crystal  symmetry  method  remark  result  lab value
SrEuCl2F2  P4mm, #99  r2SCAN meta-GGA  the magnetic order is undecided  magnetic moment 1.17 μB/atom  -
Sc3Ni2AgAl3  P-62m, #189  r2SCAN meta-GGA  -  volume 16.7 Å³/atom  -
CdF2  P4_2/mnm, #136  r2SCAN meta-GGA  -  formation energy -2.45 eV/atom  CdF2 (C1 (fluorite), Fm-3m): formation enthalpy = -700.4 kJ/mol (298.15 K)
Cu2GaS2Br  I-4m2, #119  r2SCAN+rVV10  -  bulk modulus 74 GPa  -
VSiO3  R-3, #148  HSE06 hybrid DFT  -  calculated band gap 4.74 eV  -
Os2SbS3  C2/m, #12  r2SCAN meta-GGA  -  magnetic moment 0.00 μB/atom  -
Pb2HfO4  Aea2, #41  r2SCAN+rVV10  -  calculated band gap 2.57 eV  -
Li2BeF4  Fd-3m, #227  evGW0  -  calculated band gap 14.80 eV  -